{"compound": "HCOO adsorbed on Rh(111) precovered with 1.9 (MeCp) per nm²", "system": "1.57 nm² cell", "method": "rev-vdW-DF2", "smallest bond length between O of the adsorbate and Rh of the surface [angstrom]": 2.13, "longest O-C bond length in the adsorbate [angstrom]": 1.27, "d_C–H of the adsorbed species [angstrom]": 1.11}